Computed values

Compound, Case, Method, Remark, Result
"methylated amorphous SiO2 (a model of SiOCH), with 2.8 Si-CH3 and 1.4 OH per nm², carrying the product of O-H* + Mo(PhEt)2 → O-Mo(PhEt)(PhEt·H)*", "reaction Mo(PhEt)(PhEt·H)* + H2 → Mo(PhEt·H)(H2)* + PhEt (with the co-reactant's H-H bond parted), cell footprint 1.45 nm²", optB88-vdW//r2SCAN+rVV10, "not checked against measurements; a lower path may exist; an approximate top, which may be no true saddle; its electronic state is in doubt; one patch of a glass that a learned potential made; the precursor's own reaction is doubtful; the slab may have a lower form", activation barrier relative to the adsorbed state 1.15 eV; TS energy relative to separated reactants 1.05 eV
"aminated monoclinic HfO2(001), with 3.8 bridging NH2 and 3.8 bridging OH per nm²", "reaction [C6H6N]* + MoO2Cl2 → Cl* + [C6H6N]MoO2Cl at a full inhibitor layer of aniline (bound by aniline + NH2* → C6H6N* + NH3; 3.8 per nm²), less one molecule per cell,, 1.06 nm² cell", r2SCAN+rVV10, not checked against measurements; in the adsorbed product the ligand only bridges to the surface; the slab has a lower form, ΔE_rxn (separated reactants → adsorbed products) -1.24 eV
clean TiN(100), "H2 adsorbed on a full inhibitor layer of trichloro(propyl)silane (bound by Si(nPr)Cl3 → SiC3H7Cl2* + Cl*; 1.7 per nm²), cell footprint 1.78 nm²", transition-state theory on rev-vdW-DF2//r2SCAN+rVV10, r2SCAN+rVV10 missed its lab check on layers' densities and losses, log10 of the rate constant for non-dissociative desorption in s⁻¹ at 150 °C 12.7
pristine Ru(0001), "reaction CoCp(CO)2 → Co(C5H5)(CO)* + CO* (CoCp(CO)2 = dicarbonyl(cyclopentadienyl)cobalt) at a full inhibitor layer of acetic acid (bound by AcOH → C2H3O2* + ½ H2; 7.6 per nm²), at a gas pressure of 10 Pa, in a 1.57 nm² simulation cell", transition-state theory on r2SCAN+rVV10, "not checked against measurements; from a constrained structure, not a true saddle; its electronic state is in doubt; the inhibitors move aside, over an unknown barrier; with estimated vibrations", "log₁₀ of the Arrhenius prefactor for the surface reaction starting from the adsorbed state, in s⁻¹, at 250 °C 11.6; log10(k/s⁻¹) from the adsorbed state at 250 °C -49.6"